DFT results

cleavage of Si3H8* into SiH3SiH2SiH2* + H* on a NbSi2(10-12) slab terminated by Si and pre-covered by 3.9 N(CH3)2 per nm², 1.53 nm² cell
functional: harmonic transition-state theory on optB88-vdW//rev-vdW-DF2
remark: the same calculation in rev-vdW-DF2 missed its lab check on clean surfaces' barriers; the surface itself rearranges; the layer rearranges into a higher form than its reference, and a lower one may exist; any barrier to entering the layer is left out
log10 of the reaction probability per collision from the gas (300 °C, if the layer doesn't block it): -5.1